DFT results

* cubic IrMoSi in F-43m, cubic: r2SCAN D(E) averaged from about 0.2 eV below to about 0.2 eV above EF 0.737 states/eV per atom
* rhombohedral ordered In0.5Al0.5Te in R-3m, rhombohedral: PBE D(E) averaged from about 0.2 eV below to about 0.2 eV above EF 0.183 states/eV per atom, average Fermi velocity 6.863 10⁵ m/s
* cubic PdCo in Pm-3m, cubic: RPBE D(E) averaged from about 0.2 eV below to about 0.2 eV above EF 1.587 states/eV per atom, average Fermi velocity 2.474 10⁵ m/s, spin polarization ratio near the Fermi energy -88.05 %, largest atomic spin magnetic moment 2.011 μB; vs observed: PdCo (phase not stated): ordered moment 1.97 μB (for Co, neutron diffraction)
* ZrCr3N4 in Cmmm, at 6 GPa: r2SCAN D(E) averaged from about 0.2 eV below to about 0.2 eV above EF 0.183 states/eV per atom, spin polarization ratio near the Fermi energy -13.89 %, largest atomic spin magnetic moment 2.811 μB
* Nb2PdS6, free-standing 2D crystal, +2.4% in-plane biaxial strain: PBE D(E) averaged from about 0.2 eV below to about 0.2 eV above EF 0.137 states/eV per atom, ΔE vs. the undeformed cell 11.31 meV/atom, mean normal membrane stress (tension positive) 2.347 N/m
* orthorhombic Sn2Al2Sr3 in Immm, orthorhombic, +1.5% biaxial strain parallel to (001): PBEsol D(E) averaged from about 0.2 eV below to about 0.2 eV above EF 0.322 states/eV per atom, ΔE vs. the undeformed cell 3.596 meV/atom, direction-averaged in-plane stress σip (positive for tension) 1.225 GPa
* orthorhombic Ni3PtFe4 in Cmmm, orthorhombic: PBEsol D(E) averaged from about 0.2 eV below to about 0.2 eV above EF 0.643 states/eV per atom, spin polarization ratio near the Fermi energy -47.06 %, largest atomic spin magnetic moment 2.691 μB
* hexagonal tungsten mononitride in P-6m2, hexagonal, +2.4% (0001) biaxial strain, out-of-plane dimension fixed: PBE D(E) averaged from about 0.2 eV below to about 0.2 eV above EF 0.546 states/eV per atom, average Fermi velocity 6.631 10⁵ m/s, ΔE vs. the undeformed cell 28.30 meV/atom, direction-averaged in-plane stress σip (positive for tension) 17.52 GPa
* tetragonal WTi in P4/mmm, tetragonal: PBE D(E) averaged from about 0.2 eV below to about 0.2 eV above EF 1.178 states/eV per atom, average Fermi velocity 3.899 10⁵ m/s, spin polarization ratio near the Fermi energy -2.96 %, largest atomic spin magnetic moment 0.296 μB
* Sn3Ge in C2/m, -1.5% uniaxial strain along [100]: PBEsol D(E) averaged from about 0.2 eV below to about 0.2 eV above EF 0.445 states/eV per atom, ΔE vs. the undeformed cell 1.465 meV/atom, σ_uniaxial (tensile > 0) -1.127 GPa
* HfTaTi2Si4 in Pmmm: WC D(E) averaged from about 0.2 eV below to about 0.2 eV above EF 0.583 states/eV per atom
* hexagonal Zn2PF in P-6m2, hexagonal: PBEsol D(E) averaged from about 0.2 eV below to about 0.2 eV above EF 0.096 states/eV per atom
* Heusler Ni2MnSn in Fm-3m: LDA (VWN) D(E) averaged from about 0.2 eV below to about 0.2 eV above EF 0.693 states/eV per atom, average Fermi velocity 4.262 10⁵ m/s, spin polarization ratio near the Fermi energy -27.40 %, largest atomic spin magnetic moment 3.435 μB
* fluorite-type purple gold, external pressure of 6 GPa: PBEsol D(E) averaged from about 0.2 eV below to about 0.2 eV above EF 0.294 states/eV per atom, average Fermi velocity 10.96 10⁵ m/s, Tm 1186 K; vs observed: AuAl2 (CaF2 type, Fm-3m) at ambient pressure: melting point 1060 °C
* trigonal Pt2SrBaAs2 in P-3m1, trigonal, -2% uniaxial strain parallel to [11-20]: PBEsol D(E) averaged from about 0.2 eV below to about 0.2 eV above EF 0.633 states/eV per atom, ΔE vs. the undeformed cell 3.268 meV/atom, σ_uniaxial (tensile > 0) -2.000 GPa
* hexagonal HfLu2Ba in P-6m2, hexagonal: rSCAN D(E) averaged from about 0.2 eV below to about 0.2 eV above EF 0.928 states/eV per atom, average Fermi velocity 3.266 10⁵ m/s